Calculations on Pt4Rh3 (space group No. 71) with DFT (r2SCAN) yield an elastic constant (C11) of 408 GPa, an elastic constant (C12) of 182 GPa, an elastic constant (C13) of 156 GPa, an elastic constant (C22) of 287 GPa, an elastic constant (C23) of 180 GPa and an elastic constant (C33) of 395 GPa.
Calculations on HfScP2 (space group No. 166) with DFT (r2SCAN) yield an elastic constant (C11) of 230 GPa, an elastic constant (C12) of 61.3 GPa, an elastic constant (C13) of 83.8 GPa, an elastic constant (C33) of 205 GPa, an elastic constant (C44) of 103 GPa and an elastic constant (C14) of 30.3 GPa.
With DFT (r2SCAN), we obtain for WSrBa2O6 (space group No. 12) an elastic constant (C11) of 195 GPa, an elastic constant (C12) of 62.0 GPa, an elastic constant (C13) of 85.3 GPa, an elastic constant (C22) of 179 GPa, an elastic constant (C23) of 94.1 GPa and an elastic constant (C33) of 173 GPa.
With DFT (r2SCAN), we obtain for ZrHfSi (space group No. 189) an elastic constant (C11) of 262 GPa, an elastic constant (C12) of 77.7 GPa, an elastic constant (C13) of 94.2 GPa, an elastic constant (C33) of 202 GPa and an elastic constant (C44) of 101 GPa.